First-principles data

Formula & Case & Theory & Remark & Result \\
\hline
Sn + Tl system (two neutral atoms in free space) & lowest-energy electronic solution found, head-on encounter, energy as ECM & scalar-relativistic r²SCAN & not checked against measurements; lacks spin-orbit coupling, which matters here & distance of closest approach r0 at E = 1 eV 2.151 angstrom; distance of closest approach r0 at E = 3 eV 2.026 angstrom; distance of closest approach r0 at E = 10 eV 1.805 angstrom; distance of closest approach r0 at E = 30 eV 1.563 angstrom; distance of closest approach r0 at E = 100 eV 1.285 angstrom \\
an isolated pair of neutral Cd and Ta atoms & lowest electronic state found, head-on collision, by centre-of-mass energy & scalar-relativistic LDA & not checked against measurements & distance of closest approach r0 at E = 300 eV 0.965 angstrom; distance of closest approach r0 at E = 1000 eV 0.729 angstrom; distance of closest approach r0 at E = 3000 eV 0.537 angstrom \\
Ar + Ti system (two neutral atoms in free space) & lowest-energy electronic solution found, head-on encounter, energy as ECM & scalar-relativistic CCSD(T) & not checked against measurements & distance of closest approach r0 at E = 1000 eV 0.4741 angstrom; distance of closest approach r0 at E = 3000 eV 0.3104 angstrom \\
an isolated pair of neutral P and Ni atoms & lowest electronic state found, head-on collision, by centre-of-mass energy & scalar-relativistic r²SCAN & not checked against measurements & distance of closest approach r0 at E = 1 eV 1.534 angstrom; distance of closest approach r0 at E = 3 eV 1.462 angstrom; distance of closest approach r0 at E = 10 eV 1.308 angstrom; distance of closest approach r0 at E = 30 eV 1.106 angstrom; distance of closest approach r0 at E = 100 eV 0.875 angstrom; distance of closest approach r0 at E = 300 eV 0.681 angstrom \\